{"compound": "Bi4Sc2Ba3", "space_group": "C2/m, #12", "system": "(010)-oriented surface, 7.4 Å thick film", "method": "r2SCAN meta-GGA", "E_vac − E_CBM [eV]": 3.2}